{"compound": "amorphous SiO2 bearing 4.1 silicon-bound CH3 groups per square nanometer", "system": "N atom (in a molecule with no bond to the surface; bonded to 2 C and Zr; one of 4 alike) of intact adsorbed Zr(NMe2)4, adsorption density 0.69 nm⁻²", "method": "PBEsol ΔSCF on r²SCAN+rVV10 geometries", "remark": "not checked against measurements; one small patch, and a learned potential made the glass", "change in N 1s binding energy from that of N bonded to 2 C and Zr in tetrakis(dimethylamino)zirconium vapour [eV]": -0.71}